Simulation summary

When Be₂ZnCd₃Se₆ (No. 1) is calculated with SevenNet-0+D3(BJ) (machine-learned potential), the GH is 19.62 GPa, the aggregate Young's modulus Y (VRH) is 53.01 GPa, the Poisson's ratio (Hill) is 0.351, the speed of sound (longitudinal, polycrystalline) is 3.997 km s⁻¹, the polycrystalline transverse sound velocity is 1.917 km s⁻¹ and the Debye temperature derived from elastic moduli is 225.1 K.
We ran GFN1-xTB (tight binding) on Ga5BAs6 (P3m1) and found that its GH is 28.70 GPa, its aggregate Young's modulus Y (VRH) is 75.13 GPa, its stiffness matrix element C11 is 102.3 GPa, its stiffness matrix element C12 is 54.57 GPa, its stiffness matrix element C13 is 36.43 GPa and its stiffness matrix element C33 is 130.6 GPa.
We ran GGA-PBEsol on Hg₃STe₂ (No. 156) (remark: doubtful) and found that its GH is 12.18 GPa, its aggregate Young's modulus Y (VRH) is 33.48 GPa, its stiffness matrix element C11 is 62.64 GPa, its stiffness matrix element C12 is 36.11 GPa, its stiffness matrix element C13 is 31.34 GPa and its stiffness matrix element C33 is 76.39 GPa.
We ran GFN1-xTB (tight binding) on Pb₃GeSe₄ (No. 123) and found that its GH is 33.26 GPa, its aggregate Young's modulus Y (VRH) is 86.24 GPa, its stiffness matrix element C11 is 125.1 GPa, its stiffness matrix element C12 is 106.2 GPa, its stiffness matrix element C13 is -4.43 GPa and its stiffness matrix element C33 is 192.9 GPa.
We ran Stillinger-Weber (force field) on Cd2Hg2ZnTe5 (Imm2) and found that its GH is 17.42 GPa, its aggregate Young's modulus Y (VRH) is 46.22 GPa, its Poisson's ratio (Hill) is 0.327, its speed of sound (longitudinal, polycrystalline) is 3.164 km s⁻¹, its polycrystalline transverse sound velocity is 1.605 km s⁻¹ and its Debye temperature derived from elastic moduli is 167.6 K.
When CdSnSeTe (R3m) is calculated with MACE-MPA-0 (machine-learned potential), the GH is 14.28 GPa, the aggregate Young's modulus Y (VRH) is 38.18 GPa, the stiffness matrix element C11 is 62.08 GPa, the stiffness matrix element C12 is 32.15 GPa, the stiffness matrix element C13 is 27.91 GPa and the stiffness matrix element C33 is 53.48 GPa.
We ran EAM (force field) on Pd₂Co₃ (No. 166) and found that its GH is 61.63 GPa, its aggregate Young's modulus Y (VRH) is 166.3 GPa, its stiffness matrix element C11 is 286.9 GPa, its stiffness matrix element C12 is 142.1 GPa, its stiffness matrix element C13 is 123.7 GPa and its stiffness matrix element C33 is 300.5 GPa.
We ran SevenNet-l3i5 (machine-learned potential) on VNiSi (F-43m) and found that its GH is 50.53 GPa, its aggregate Young's modulus Y (VRH) is 142.5 GPa, its stiffness matrix element C11 is 318.3 GPa, its stiffness matrix element C12 is 239.0 GPa and its stiffness matrix element C44 is 59.43 GPa.